Simulation summary

Within DFT-r2SCAN, the neutral rhodium vacancy (V_Rh) in a sheet of Nb₂RhS₆ (niobium rhodium sulfide) (45-atom cell) is found to have a vertical height h between the lowest and highest atoms of 3.686 angstrom, a mean radial shift ⟨Δr⟩ of the defect's first neighbours (negative if inward) of 0.104 angstrom and a displacement d_max of the most displaced host atom of 0.261 angstrom.
Within rVV10, a sheet of PtTeSe4 [C2/m] (3 layers) is found to have an electronic DOS in a window of about ±0.2 eV centered on the Fermi energy of 0.215 states/eV per atom.